Computed values

- gaseous InO, name: indium monoxide: binary-encounter-Bethe (BEB) theory on G0W0 levels//ωB97X-D3(BJ) (remark: not checked against measurements) electron energy at the ionization cross section maximum 86 eV
- gaseous PhOMe, name: anisole: binary-encounter-Bethe (BEB) theory on G0W0 levels//ωB97X-D3(BJ) (remark: not checked against measurements) electron energy at the ionization cross section maximum 75 eV
- gaseous Si(CH2tBu)(OMe)3, name: trimethoxy(neopentyl)silane: binary-encounter-Bethe (BEB) theory on G0W0 levels//ωB97X-D3(BJ) (remark: not checked against measurements) electron energy at the ionization cross section maximum 77 eV
- gaseous Ge(NH2)4, name: tetraaminogermane: binary-encounter-Bethe (BEB) theory on G0W0 levels//ωB97X-D3(BJ) (remark: not checked against measurements) electron energy at the ionization cross section maximum 74 eV
- gaseous GaCl(NH3), name: amminechlorogallium: binary-encounter-Bethe (BEB) theory on G0W0 levels//ωB97X-D3(BJ) (remark: not checked against measurements) electron energy at the ionization cross section maximum 68 eV